Calculated properties

BaNiO6SrW (F-43m, No. 216), wavelength: 589 | HSE06 with independent particles | linear absorption coefficient at a wavelength of 589 nm from HSE06 hybrid-functional bands 0 per μm | independent-particle optical dielectric constant from the HSE06 band structure 4.43 | Abbe number ν_d calculated with HSE06 bands 26.7
Mg3N4W (Pmn2_1, No. 31), wavelength: 589 | HSE06 with independent particles | linear absorption coefficient at a wavelength of 589 nm from HSE06 hybrid-functional bands 0 per μm | independent-particle optical dielectric constant from the HSE06 band structure 4.67 | Abbe number ν_d calculated with HSE06 bands 25.4
CsSrCl3 (Pnma), wavelength: 589 | HSE06 with independent particles | linear absorption coefficient at a wavelength of 589 nm from HSE06 hybrid-functional bands 0 per μm | independent-particle optical dielectric constant from the HSE06 band structure 2.56 | Abbe number ν_d calculated with HSE06 bands 50.0